Task: estimate the DFT (LDA) result for tetragonal ordered MgS0.8Se0.2 in I4/mmm (remark: without LO-TO splitting).
Answer: highest Γ-point phonon frequency 353 cm⁻¹

Q: What does r²SCAN+rVV10 give for a neutral interstitial H atom (H(i)) in monoclinic AlMnB in C2/m (36-atom cell, from the pure elements)?
A: The E_form is 0.54 eV.

Task: estimate the MACE-MPA-0 (machine-learned potential) result for Pd3MnS4 in P42/m.
Answer: B0 104 GPa

Task: estimate the DFT-HSE06 result for Hf2NiSi2 in P4/mbm (remark: doubtful: it includes the strain energy of another functional's geometry).
Answer: formation energy -0.81 eV per atom

Q: What does BEEF-vdW give for tetragonal RhPtLaGe2 (100) in P4/nmm (4.3 Å film) (remark: doubtful)?
A: The near-Fermi-level density of states (DOS, window half-width ≈ 0.2 eV) is 0.766 states/eV per atom.

Task: estimate the DFT-PBEsol result for monoclinic ordered Ga0.8Al0.2P0.8Sb0.2 in Cm.
Answer: formation energy -0.34 eV per atom

Q: What does DFT-PBEsol give for hexagonal Al3AuRh2Zr3 (10-10) in P-62m (18.8 Å film)?
A: The specific surface energy is 2.19 J m⁻².

Q: What does MS0 give for rhombohedral ordered W0.5Mo0.5 in R3?
A: The near-Fermi-level density of states (DOS, window half-width ≈ 0.4 eV) is 0.501 states/eV per atom.

Q: What does DFT-HSE06 give for monoclinic ordered Mg0.5Zn0.5SiSbAs in C2?
A: The density is 4.379 g/cm3, the average nearest-neighbor distance is 2.480 angstrom, the a is 8.414 angstrom, the unit-cell parameter b is 11.42 angstrom, the c-axis length is 5.923 angstrom and the conventional-cell β is 134.1 °.

Q: What does SevenNet-0 (machine-learned potential) give for a Be dopant on a C site (BeC) in cubic SiC2N4 in Pn-3m (1 in 16)?
A: The substitution energy E_sub is 1.89 eV.

Q: What does optPBE-vdW give for a Sb dopant on a Se site (SbSe) (site 4 of 8) in triclinic ordered Hf0.5Zr0.25Ti0.25Se2 in P1 (1 in 16)?
A: The substitution energy E_sub is 2.39 eV.

Q: What does DFT-r2SCAN give for triclinic CdSbAsO5 in P-1?
A: The formation energy is -1.47 eV per atom.